Computed values

MnFeNi(110) surface (space group I4mm, tetragonal), thickness t = 5.2 Å / PBEsol / DOS within ~0.2 eV of EF 1.175 states/eV per atom / spin polarization near the Fermi level -31.84 % / largest single-site spin moment (m_max) 3.703 μB
NbWCN(11-20) surface (space group P3m1, trigonal), thickness t = 4.4 Å / r2SCAN / DOS within ~0.2 eV of EF 0.738 states/eV per atom
Ni3In2Sb2 (space group Cm), (010) surface, 8.1 Å film / PBE / DOS within ~0.2 eV of EF 0.561 states/eV per atom
VNiSi(110) surface (space group F-43m, cubic), thickness t = 3.9 Å / r2SCAN (remark: doubtful) / DOS within ~0.2 eV of EF 0.287 states/eV per atom / spin polarization near the Fermi level 43.82 %
BaAu2PbO4 (space group C2/m, monoclinic) / PBE (remark: doubtful) / DOS within ~0.2 eV of EF 0.185 states/eV per atom
L10 PdPt / r2SCAN+rVV10 / DOS within ~0.2 eV of EF 1.798 states/eV per atom / Fermi velocity averaged over the Fermi surface 3.347 10⁵ m/s
Ru, film with its surfaces parallel to the (001) planes, thickness ≈ 9 Å, Pt substituted for the outermost Ru / PBE / DOS within ~0.2 eV of EF 1.058 states/eV per atom
LiPd(11-20) surface (space group P-6m2, hexagonal), thickness t = 5.5 Å / PBEsol (remark: doubtful) / DOS within ~0.2 eV of EF 0.391 states/eV per atom
CoPtAl2(010) surface (space group Pmc21, orthorhombic), thickness t = 15.5 Å / PBEsol / DOS within ~0.2 eV of EF 0.718 states/eV per atom
Cu2Sb(100) surface (space group P4/nmm, tetragonal), thickness t = 8.1 Å / PBEsol / DOS within ~0.2 eV of EF 0.387 states/eV per atom
CaF2-type PtAl2(111) surface, thickness t = 10.2 Å / PBEsol / DOS within ~0.2 eV of EF 0.419 states/eV per atom
TaWMo (space group Fmm2, orthorhombic) / PBE / DOS within ~0.2 eV of EF 0.480 states/eV per atom
Pt2CdSn(11-20) surface (space group P-6m2, hexagonal), thickness t = 6.2 Å / LDA (remark: doubtful) / DOS within ~0.2 eV of EF 0.390 states/eV per atom
ThPd2H2(11-20) surface (space group P6/mmm, hexagonal), thickness t = 9.2 Å / r2SCAN+SOC / DOS within ~0.2 eV of EF 0.443 states/eV per atom
ordered Zr0.5Ti0.5N(110) surface (space group P4/mmm, tetragonal), thickness t = 11.0 Å / WC / DOS within ~0.2 eV of EF 0.415 states/eV per atom
CoNiGeSi (space group Pmm2, orthorhombic) / r2SCAN / DOS within ~0.2 eV of EF 0.499 states/eV per atom / Fermi velocity averaged over the Fermi surface 3.246 10⁵ m/s
Mn3Ir (space group P63/mmc), (0001) surface, 6.0 Å film / WC (remark: doubtful) / DOS within ~0.2 eV of EF 1.671 states/eV per atom
CoAl6, film with its surfaces parallel to the (001) planes, thickness ≈ 13 Å, Ti substituted for the outermost Al / PBE / DOS within ~0.2 eV of EF 0.607 states/eV per atom / spin polarization near the Fermi level 7.65 % / largest single-site spin moment (m_max) 0.146 μB
Ag (space group Fm-3m), (111) surface, 14.4 Å film / PBEsol / DOS within ~0.2 eV of EF 0.292 states/eV per atom
FePdNi(010) surface (space group Imm2, orthorhombic), thickness t = 8.8 Å / BLYP / DOS within ~0.2 eV of EF 1.016 states/eV per atom / spin polarization near the Fermi level -69.69 % / largest single-site spin moment (m_max) 3.147 μB
NiAs-type VP (space group P63/mmc), (10-10) surface, 5.4 Å film / PBE / DOS within ~0.2 eV of EF 1.001 states/eV per atom
MoP (space group P-6m2), (11-20) surface, 9.6 Å film / PBEsol / DOS within ~0.2 eV of EF 0.893 states/eV per atom
RuNiGe2 (space group P21/m) / PBEsol / DOS within ~0.2 eV of EF 0.420 states/eV per atom
CsCl-type RuAl(110) surface, thickness t = 12.6 Å / PBE / DOS within ~0.2 eV of EF 0.960 states/eV per atom